Simulation summary

Crystal & Symmetry & System & Functional & Remark & Result \\
\hline
OH adsorbed on the Si-terminated NiSi$_2$(111) surface pre-covered by 10.4 O nm⁻² & - & 1.15 nm² of surface per periodic cell & r2SCAN+rVV10//rev-vdW-DF2 & the same calculation in rev-vdW-DF2 missed its lab check on clean surfaces; the surface itself rearranges; the layer rearranges into a lower form than its reference; may include a further rebuilding of the surface & ΔE$_{form}$ (ref. H$_2$O(g) and H$_2$(g)) -1.44 eV; change in adsorption energy relative to the clean surface (positive = weaker binding) -0.15 eV \\
Ge(111), with one H on each top Ge atom & - & etch step (*Ge)3GeBr + Br2(g) → (*Ge)2GeBr2 + *GeBr (Br2 breaking the Ge-Ge back bond), 1.25 nm² cell & r2SCAN+rVV10 & not checked against measurements; a ligand bridges two atoms, which the equation doesn't show; other bonds change too & energy of the product relative to the separated reactants 0.24 eV \\
near-interface N_O in an a-SiO$_2$/a-InGaZnO$_4$ stack & - & distance to interface 1 = 2.5 Å, in a-InGaZnO$_4$, nearest neighbors 1 × Ga, 1 × In, 1 × Zn & HSE06 & one site in one model; a metastable level; the glass itself may hold the carrier; includes a wider rearrangement of the stack; not converged with the cell's size; this method missed its lab check & +2/+1 trap level above the valence band edge of amorphous InGaZnO$_4$ 2.45 eV; trap depth below the conduction band of amorphous InGaZnO$_4$, +2/+1 transition 0.18 eV; +2/+1 trap level above the valence band edge of amorphous SiO$_2$ 2.82 eV; trap depth below the conduction band of amorphous SiO$_2$, +2/+1 transition 4.66 eV \\
amorphous mixed oxide of indium, gallium and zinc in the atomic proportions 2:3:1 & - & O atom (bonded to 3 Ga; 2.89 Å from the defect) at an O vacancy holding one H (charge +1; as H on metal; the missing O was bonded to 2 In and 2 Ga; nearest metals Ga at 1.9 Å, Ga at 2.2 Å, In at 2.4 Å, In at 2.4 Å and Zn at 3.5 Å) & r²SCAN & such values missed their lab check; a learned potential made the glass & ¹⁷O quadrupolar coupling constant C_Q 6.35 MHz; quadrupole asymmetry parameter η 0.20 \\
gas-phase ion-pair formation e⁻ + Ru(NMe2)2 → Ru(NMe2)⁻ + NMe2⁺ (rearranged) + e⁻ & - & - & r2SCAN-D4//ωB97X-D3(BJ) & not checked against measurements & E$_{th}$ (thermochemical, 0 K) 8.20 eV \\
rutile titanium dioxide & - & Re$_{\mathrm{Ti}}$ center, spin state with total moment 3 μB for defect charge 0 and 4 μB for defect charge -1 & HSE06 & the spin is unsure; depends on the cell's size; such energies were too low in their lab check & vertical photoionization energy for electron emission from charge state -1 1.20 eV \\
NO adsorbed on Al/Cu-terminated θ-CuAl2(101) & - & - & r2SCAN+rVV10//rev-vdW-DF2 & the same calculation in rev-vdW-DF2 missed its lab check on binding energies & adsorption Gibbs free energy ΔG$_{ads}$(T, p) at T = 200 °C and p = 10 Pa, harmonic approximation -1.82 eV; adsorption Gibbs free energy ΔG$_{ads}$(T, p) at T = 300 °C and p = 10 Pa, harmonic approximation -1.56 eV; adsorption Gibbs free energy ΔG$_{ads}$(T, p) at T = 400 °C and p = 10 Pa, harmonic approximation -1.30 eV \\
HCO adsorbed on Ru(10-15) precovered with 1.8 acac per nm² & - & 1.69 nm² cell, acac: acetylacetonate & RPBE//rev-vdW-DF2 & the same calculation in rev-vdW-DF2 missed its lab check on clean surfaces & formation energy E$_f$ with respect to gaseous CH$_4$, H$_2$O and H$_2$ 1.49 eV \\
Si on Hf's site near the interface of Hf0.5Zr0.5O2/SiO2 on Si(001) & - & 0.8 Å into the amorphous SiO2 from interface 2, the first interface of SiO2 with Hf0.5Zr0.5O2, at a site bonded to 5 O & HSE06 & one site in one model; one charge is only metastable; includes a wider rearrangement of the stack; not converged with the cell's size; this method missed its lab check & Fermi energy relative to the Si VBM at which charge states 0 and -2 are equally stable 1.66 eV; CTL (0/-2) depth below the Si CBM -0.54 eV; 0/-2 trap level above the valence band edge of amorphous SiO$_2$ 5.20 eV; trap depth below the conduction band of amorphous SiO$_2$, 0/-2 transition 2.27 eV; 0/-2 trap level above the valence band edge of amorphous Hf$_{0.5}$Zr$_{0.5}$O$_2$ 4.77 eV; trap depth below the conduction band of amorphous Hf$_{0.5}$Zr$_{0.5}$O$_2$, 0/-2 transition 0.54 eV \\
InAlP2 (P-4m2) with Mg on 3.12% of the In sites (3.4×10²⁰ cm⁻³) & - & ordered alloy, periodic array of neutral dopants, at the undoped r2SCAN lattice, no spin-orbit coupling & LAK on r2SCAN geometries & not checked against measurements & energy of the VBM above the Fermi level for the undoped host at the same hole concentration, assuming rigid bands 0.142 eV; rigid-band density of states at the Fermi level of the undoped host at the same hole concentration 4.5e+21 per eV per cm³ \\
pyridine adsorbed on amorphous Si3N4 with 4.3 F and 4.3 NH per nm² & - & coverage 0.86 per nm², intact & HSE06-D3//r2SCAN+rVV10 & not checked against measurements; one small patch, and a learned potential made the glass; the surface is metastable, as it has a lower form & E$_{ads}$ (negative for stable adsorption) -1.00 eV \\
aqueous-phase substitution reaction [Au(C$_3$H$_4$N$_2$)(H$_2$O)]⁺ + C$_3$H$_4$N$_2$ → [Au(C$_3$H$_4$N$_2$)$_2$]⁺ + H$_2$O & - & ligand, in any protonation state: imidazole & r2SCAN-D4/SMD//B3LYP-D4 with 12 explicit outer waters & the same calculation in ωB97M-V/SMD missed its lab check; the method's mean absolute error on like measurements is 2.9 log units & log10 of the stability constant at 25 °C 10.4 \\
CNTi$_2$ & I4$_1$/amd, No. 141 & Cr$_{\mathrm{i}}$ migration, ordered alloy & optB86b-vdW on r2SCAN geometries & not checked against measurements & migration barrier E$_m$ (∥ [100]) 0.56 eV; barrier to long-range 3D migration 0.99 eV; transition-state solution energy of Cr, highest saddle, vs. elemental bulk Cr 7.45 eV \\
bare MgO(100) & - & ordered monolayer of the carboxylic acid C11H5F17O2 (R-COOH → RCOO* + H*, R = 1H,1H,2H,2H-perfluorodecyl, H* on a surface anion), 3.25 molecules per nm², 2 per cell & rev-vdW-DF2 & this kind of calculation missed its lab check & monolayer height, measured from the uncoated surface's highest atom to the molecules' highest atom with H omitted 14.6 Å \\
ZnInGaO$_4$ (indium gallium zinc oxide) & R3m, No. 160 & B$_{\mathrm{i}}$ center, ordered approximant, +3 charged defect, excl. free-carrier scattering, directional avg. & r2SCAN + T-matrix and Boltzmann transport & this method missed its lab check on dopants that give free carriers; the defect's scattering is probably a little low; the real, disordered material conducts heat much less well & 300 K lattice thermal conductivity at a defect density of 1E17 cm-3 23.9 W m⁻¹ K⁻¹; lattice component of the thermal conductivity at 300 K with 1 × 10¹⁸ defects per cm³ 23.7 W m⁻¹ K⁻¹; lattice thermal conductivity κ$_l$ (300 K, 1e19 defects/cm³) 21.5 W m⁻¹ K⁻¹; lattice contribution to the thermal conductivity at 300 K with 1 × 10²⁰ defects per cm³ 14.3 W m⁻¹ K⁻¹ \\
HfO$_2$:(Sr,Ta) in the polar Pca2₁ phase, on 6.25% and 12.5% of cation sites respectively & - & zero stress, single Hf$_{26}$Ta$_4$Sr$_2$O$_{64}$ SQS, lowest-energy unconstrained switching path found, 32 f.u. reversed & r2SCAN+rVV10 & the saddle is unconfirmed & transition-state volume per cation 35.18 Å³; calculated band gap (at the transition state) 4.1 eV \\
α-AlF$_3$ (11$\bar{2}$0) & - & ligand transfer F* + SiHCl(CH3)2 → Cl* + SiHF(CH3)2, which hands Cl to a top Al atom (originally bonded to 5 F), simulation cell with a 1.39 nm² cross-section parallel to the surface & HSE06-D3(BJ)//r2SCAN+rVV10 & not checked against measurements & ΔE$_{ads}$ before reaction (negative if bound) -1.02 eV; energy of reaction from the isolated reactants to the adsorbed products, without desorption -0.67 eV \\
a-Ta$_2$O$_5$ with OH coverage of 4.7 nm⁻² & - & Zr atom (in C7H12NOZr; bonded to O, N and 5 C, and to O of the surface) of the adsorbed product of the step O-Zr(C5H5)(NMe2)2* + H2O → O-Zr(C5H5)(NMe2)(OH)* + HNMe2 (earlier: ZrCp(NMe2)3 binds at O-H and loses NMe2 as HNMe2), surface coverage 0.79 nm⁻² & r2SCAN ΔSCF on r2SCAN+rVV10 geometries & not checked against measurements; one small patch, and a learned potential made the glass; the surface is metastable, as it has a lower form; the product may have lower forms; less sure for a transition metal in a compound & Zr 3d5/2 core-level binding-energy shift relative to Zr bonded to 3 N and 5 C in gaseous ZrCp(NMe2)3 0.40 eV; initial-state part of the Zr 3d5/2 shift (relative to Zr bonded to 3 N and 5 C in gaseous ZrCp(NMe2)3) 0.95 eV; final-state (screening) part of the Zr 3d5/2 shift (relative to Zr bonded to 3 N and 5 C in gaseous ZrCp(NMe2)3) -0.55 eV \\
heavily V-doped Si$_3$Ge (P-4m2) with 6.25% substitution on the Ge sublattice (7.5×10²⁰ cm⁻³) & - & chemically ordered alloy, periodic neutral impurities, r2SCAN lattice of the undoped host, spin-orbit coupling neglected & LAK on r2SCAN geometries & not checked against measurements; one dopant per cell can't show mixed charge states & ratio of free-carrier concentration in the host bands to dopant concentration 0.00 \\
zinc blende ZnO with Na on 4.17% of the cation sites and B on 4.17% of the cation sites & - & stress-free, one quasi-random Zn44Na2B2O48 cell & r2SCAN+rVV10 & not checked against measurements & unit-cell edge length a 4.508 Å \\
4H-silicon carbide & - & P$_{\mathrm{C}}$-As$_{\mathrm{Si}}$, at the h site of C and the k site of Si, spin moment 1 μB in charge state +1 and 0 μB in charge state 0 & HSE06 & one charge is never the lowest (negative U); the same atoms are lower as another defect & generalized coordinate change ΔQ, charge states +1/0 2.24 amu^½ Å; maximum ionic displacement between the +1 and 0 charge states 0.24 Å \\
Ge-doped In$_2$O$_3$ (Ia-3, 4.8×10²⁰ cm⁻³, 1.56% of In sites substituted) & - & ordered neutral dopants, site CN = 6 (O neighbors), undoped-host lattice (r2SCAN), site sym. -3, w/o SOC & r²SCAN & not checked against measurements; another form is close in energy, and other methods may prefer it & E$_F$ − E$_C$ (rigid-band approximation, undoped host at the same electron concentration) 0.845 eV; N(E$_F$) of the undoped host with rigid bands filled to the same electron concentration 1.1e+21 per eV per cm³ \\
bare CoSi2(111), ending in a Si-Co-Si trilayer & - & ordered monolayer of the amine C8H19N (R-NH2 → RNH2*, R = octyl), Γ = 5.47 molecules nm⁻², 2/cell & BEEF-vdW on rev-vdW-DF2 geometries & this kind of calculation missed its lab check; such changes were mostly too negative; not every molecule is bonded to the surface & work function change upon coating -2.70 eV \\
zincblende gallium phosphide & F$\bar{4}$3m, No. 216 & In$_{\mathrm{Ga}}$ center, charge 0, atom: P with 3 Ga at 2.35 Å and 1 In at 2.50 Å, 2.5 Å from the defect & r²SCAN & - & net Bader charge on P in the ground state -0.83 e; change in P Bader charge relative to the perfect crystal -0.03 e \\
H_Ni defect 1.4 Å beneath the Al-terminated (100) surface of NiAl & - & side-of-vacancy site for H, vacancy formation energy included & rev-vdW-DF2 & metastable, as the impurity lies lower away from the site & h_H above the clean-surface top atomic plane -1.34 Å; distance of H from the ideal lattice position 1.22 Å; r(H–nearest Ni) 1.57 Å; net Bader charge of H -0.64 e; maximum atomic displacement d$_{max}$ in the host 0.20 Å \\
BiSbTe$_3$ & P2/m, No. 10 & W$_{\mathrm{Sb}}$ center, ordered phase of the alloy, optimal growth conditions for incorporation, chemical potentials of 0 eV (W) and -0.08 eV (Sb) relative to their elemental references & r2SCAN+rVV10 with HSE06 band edges & an unsure finite-size correction; not checked against measurements & ΔE$_f$(q = 0) with the Fermi energy at the VBM 1.56 eV; formation energy for E$_F$ in the middle of the band gap 1.56 eV \\
SiO$_2$ on strained Si$_{0.75}$Ge$_{0.25}$(110), lattice-matched in-plane to Si & - & Si dangling bond (backed by three Si, a centre of the Pb family) near the interface, 0.7 Å into the Si0.75Ge0.25 from interface 2, total charge 0, reaction: Si-H + HF → Si-F + H2 & r²SCAN & one path at one site in one model; an end point may not be fully relaxed; not checked against measurements & IS energy vs. isolated neutral passivated site + HF(g) 0.48 eV; saddle-point energy measured from the neutral passivated site and a gas-phase HF molecule at infinite separation 1.80 eV; reaction energy referenced to isolated reactants, with the products fully separated -0.81 eV \\
the aqueous cleavage of the Zr-O bond of Zr(OH)3-OZr(OH)3 (a cluster model of ZrO2) by HF2⁻ & - & 2 further explicit waters, etchant at 1 mol/L, a path on which the metal first binds the new group & ωB97M-V/SMD//B3LYP-D4 & this method missed its lab check; includes the metal's uptake of water; the metal may hold too few waters; forms with a further bridge, which can be much lower, were left out & Gibbs free energy of the reactant complex relative to the separated reactants at 25 °C -30.4 kJ/mol; G$_{rel}$ of the 1st TS (forming Zr–F bond, 25 °C, zero at separated reactants) -19.9 kJ/mol; free energy of intermediate 1 (bond not yet cleaved, new ligand other than water bound to the metal) at 25 °C with respect to the separated reactants -84.9 kJ/mol; ΔG(separated reactants → transition state 2) for forming the Zr–F bond at 25 °C -72.2 kJ/mol; Gibbs free energy change at 25 °C from the separated reactants to the second intermediate, with the bond intact and a new non-water ligand on the metal center -140.4 kJ/mol; TS3 free energy referenced to the free reactants (H transfer, 25 °C) -82.0 kJ/mol \\
C & Fd-3m & As on C's site next to a vacancy of C, net spin 1 μB at charge 0 and 0 μB at charge -1 & HSE06 & such values missed their lab check & photoluminescence linewidth at 0 K for recombination of a conduction-band electron with the defect in charge state 0 0.23 eV; emission FWHM at 0 K for hole capture in charge state -1 0.22 eV \\
HfZrO4 & Pc & Al on Zr's site, net spin 1 μB at charge 0 and 0 μB at charge -1 & DD-r2SCAN & the same atoms are lower as another defect; the host also self-traps holes; from an extrapolated curve; such barriers missed their lab check, and real ones can be far lower & classical activation energy for hole capture at charge -1, from the CC diagram 0.00 eV \\
amorphous Ga-Zn-O with Ga:Zn = 5:1 & - & Ga atom (bonded to 4 O at 1.81 to 1.86 Å) (the 3rd highest in coupling of 3 such), defect-free, melt-quenched sample 8 & HSE06 on r2SCAN geometries & such values missed their lab check; a learned potential made the glass & ⁷¹Ga quadrupole coupling C_Q (eQV_zz/h) -9.8 MHz \\
(111)-oriented polar orthorhombic HfO$_2$ (space group Pca2_1) between short-circuited (0001)-oriented ruthenium electrodes & - & 6 cation planes thick, hcp Ru strained to fit the film, abrupt single-domain model, polarization counted from cubic fluorite, with 1/2 O added for each outermost cation at its top interface, polarized away from the top interface & TASK on r2SCAN+rVV10 geometries & the same calculation in HSE06 missed its lab check & n-type Schottky barrier with polarisation pointing away from the interface 3.27 eV; Φ$_n$ (P pointing toward the interface) 2.86 eV; hole barrier height for polarization directed away from the interface 2.52 eV; Φ$_p$ (P pointing toward the interface) 2.93 eV \\